Computed values

[PBE+D3(BJ)] Pt5S2Se8 in P-3m1, neutral native Se interstitial, 45-atom cell, from the pure elements: energy of formation = 2.19 eV
[DFT (PBEsol)] Ti-Ta-Al compound TiTaAl4 in Amm2, (010) surface, 5.8 Å film: avg. NN distance rNN = 2.740 Å, slab thickness between the outermost nuclei = 4.114 Å, separation of the closest pair of atoms = 2.678 Å
[DFT (PBE)] MnP (manganese phosphide) in Pnma, (100) surface, 10.4 Å film (remark: doubtful): workfunction = 4.81 eV
[r2SCAN+SOC] Zr2CN in P4/mmm, (110) surface, 9.2 Å film (remark: doubtful: it includes the strain energy of another functional's geometry): surface formation energy = 1.53 J/m2
[DFT-LDA] BAs in P3m1, sheet, 2 layers: electron band mass = 0.32 m0
[DFT (PBEsol)] Ta2Nb3CN4 in Cm, neutral H at an interstitial site, 30-atom cell: density of electronic states g(E) within roughly 0.4 eV on either side of the Fermi level = 0.240 states/eV per atom
[DFT (PBE)] ZnSiN2 in P21/c: B0 = 171 GPa
[PET-OMat-S (machine-learned potential)] GeSi3 in P3m1: formation energy = 0.02 eV/atom
[r2SCAN+rVV10] ZrTiGe2Si2 in F222, (110) surface, 4.3 Å film (remark: doubtful: it includes the strain energy of another functional's geometry): surface formation energy = 1.42 J/m2
[DFT (PBE)] Al2AsP in P-4m2: ω_max(Γ) of the simulation cell = 403.0 cm-1
[DFT-LDA] CdZn2S3 (cadmium zinc sulfide) in R3, Cl incorporated on the S sublattice (site 4 of 4), 1 in 12 (remark: doubtful: it includes the strain energy of another functional's geometry): substitution energy = 1.46 eV
[PW91] BaAl2TiO6 (barium aluminum titanium oxide) in R-3, Ni incorporated on the Al sublattice, 1 in 8: net spin magnetic moment per cell = 1 Bohr magnetons, max. atomic spin moment ms = 0.740 Bohr magnetons
[PET-OMat-S (machine-learned potential)] Ru-Fe-Ni compound RuFe2Ni in P4/mmm (remark: without LO-TO splitting): ω_max(Γ) = 250 cm-1
[DFT (PBEsol)] Ga2AlP3 (gallium aluminum phosphide) in P3m1, Si incorporated on the Ga sublattice (site 2 of 2), 25% Si: calculated largest energy gap near the Fermi level = 0.446 eV, calculated gap between the highest occupied and lowest unoccupied levels = 0.000 eV
[DFT-LDA] Cu, (110) surface, 6.3 Å film (remark: doubtful: it includes the strain energy of another functional's geometry): surface formation energy = 2.04 J/m2; vs experiment: Cu (Fm-3m): mean surface energy = 1.72 J/m² (polycrystal)
[DFT (PBE)] Zr5C2N3 in C2/m, (100) surface, 14.6 Å film (remark: doubtful: it includes the strain energy of another functional's geometry): surface formation energy = 1.84 J/m2
[DFT (PBE)] Li2TaNbO6 (lithium tantalum niobium oxide) in R3: Hill-averaged shear modulus GH = 69.68 GPa, Young's modulus (Voigt–Reuss–Hill average) = 173.4 GPa, ω_max(Γ) of the simulation cell = 871.3 cm-1, formation energy referenced to the R3c phases of LiNbO3 and LiTaO3 = 2.256 meV per atom, Poisson's ratio from the Hill-averaged bulk and shear moduli = 0.244, longitudinal wave velocity of the polycrystalline aggregate = 5.920 km s⁻¹
[PBE0@PBE] w-BN, (10-10) surface, 4.4 Å film: ionization potential (IP) = 6.94 eV
[DFT (PBEsol)] LiP5 in Pna21, (100) surface, 10.5 Å film: conduction band minimum below the vacuum level = 3.88 eV
[DFT (PBEsol)] InGaPAs in R3m, (11-20) surface, 6.1 Å film: surface formation energy = 0.63 J/m2
[DFT-LDA] ReSTe in F-43m (remark: doubtful: it includes the strain energy of another functional's geometry): formation energy = -0.46 eV/atom
[PBE+D3(BJ)] InSe (indium selenide) in R3m, isolated sheet, 1 layer: avg. NN distance rNN = 2.656 Å, geometric thickness (center to center of the outermost atoms) = 5.384 Å, a-axis length = 4.013 Å
[AM05] B8 MgTe, (10-10) surface, 7.3 Å film: ionization potential (IP) = 5.59 eV
[DFT (PBE)] PtS2 (platinum sulfide), isolated sheet: a-axis length = 3.575 Å, avg. NN distance rNN = 2.402 Å, geometric thickness (center to center of the outermost atoms) = 2.457 Å, average distance between Pt and its 6 nearest neighbours = 2.402 Å
[r2SCAN meta-GGA] AlIn3N4 (aluminum indium nitride) in P-43m: calculated Eg = 0.84 eV
[DFT (PBEsol)] Mg2AsI in R3m, (11-20) surface, 11.0 Å film: avg. NN distance rNN = 2.587 Å, slab thickness between the outermost nuclei = 9.408 Å, separation of the closest pair of atoms = 2.452 Å
[DFT (PBEsol)] WSiC2 in P63mc, Ga substituting for Si, 1 in 8: density of electronic states g(E) within roughly 0.4 eV on either side of the Fermi level = 0.381 states/eV per atom
[optB88-vdW] CsRb3H4 (cesium rubidium hydride) in Pm-3m: formation energy = -0.29 eV/atom
[rev-vdW-DF2] Sc2Ge2S5 in P-3m1: electron band mass = 0.38 m0
[DFT (PBEsol)] L1₀-ordered AuAg, (110) surface, 6.2 Å film (remark: doubtful: it includes the strain energy of another functional's geometry): surface formation energy = 1.42 J/m2
[DFT (PBEsol)] Al3In3Ga2N8 (aluminum indium gallium nitride) in Cm: calculated Eg = 1.30 eV
[DFT (PBEsol)] CaCo2As2 (calcium cobalt arsenide), (101)-oriented film, about 11 Å thick (on the ordered crystal's own axes), with P for the outermost As: net magnetic moment μ = 0.05 Bohr magnetons per atom